CaMoO3 (Pnma), no spin by DFT (r2SCAN) -> D_calc 5.21 g/cm^3, cohesive energy of the solid 5.82 eV/atom, DOS(EF) 0.50 per eV per atom [measured: CaMoO3 (perovskite type, Pnma): density = 5.171 g/cm³ (X-ray cell volume)]
bismuth rhodium oxide (BiRhO3) (Pnma) by DFT (r2SCAN) -> D_calc 9.82 g/cm^3, ΔE vs. competing phases 25 meV atom⁻¹, cohesive energy of the solid 4.32 eV/atom
Tm-Cu-Al compound TmCuAl (Cmcm) by DFT (r2SCAN) -> D_calc 8.14 g/cm^3, ΔE vs. competing phases 75 meV atom⁻¹, DOS(EF) 0.57 per eV per atom
gadolinium palladium arsenide (GdPdAs) (Pnma) by DFT (r2SCAN) -> D_calc 9.54 g/cm^3, ΔE vs. competing phases 7 meV atom⁻¹, cohesive energy of the solid 4.93 eV/atom, DOS(EF) 0.04 per eV per atom
Mg(HSO4)2·H2O (C2/c) by r2SCAN+rVV10 -> D_calc 2.46 g/cm^3, ΔE vs. competing phases 27 meV atom⁻¹, cohesive energy of the solid 4.25 eV/atom
lithium magnesium tin selenide (Li2MgSnSe4) (Pmn2_1) by r2SCAN+rVV10 -> D_calc 3.87 g/cm^3, ΔE vs. competing phases -8 meV atom⁻¹, cohesive energy of the solid 3.50 eV/atom [measured: Li2MgSnSe4 (orthorhombic): density = 3.867 g/cm³ (calculated from X-ray cell)]
VMnAs (P-62m) by DFT (LDA) -> D_calc 8.13 g/cm^3, DOS(EF) 0.92 per eV per atom
strontium tantalum vanadium oxide (Sr2TaVO6) (C2/m) by DFT-PBE -> D_calc 6.63 g/cm^3, ΔE vs. competing phases -19 meV atom⁻¹, cohesive energy of the solid 6.43 eV/atom, DOS(EF) 0.40 per eV per atom
Er2Mg3 (I4/mmm), no spin by DFT-PBE -> D_calc 5.20 g/cm^3, DOS(EF) 0.47 per eV per atom
potassium thallium gold selenide (KTlAu2Se4) (P4/m) by r2SCAN+rVV10 -> D_calc 7.37 g/cm^3, cohesive energy of the solid 3.18 eV/atom
Li5Fe2Si2O9 (P-1) by r2SCAN+U -> D_calc 3.96 g/cm^3, ΔE vs. competing phases 102 meV atom⁻¹
lutetium magnesium nitride (Lu3MgN) (Pm-3m) by DFT (r2SCAN) -> D_calc 8.86 g/cm^3, ΔE vs. competing phases 32 meV atom⁻¹, cohesive energy of the solid 4.71 eV/atom, DOS(EF) 0.70 per eV per atom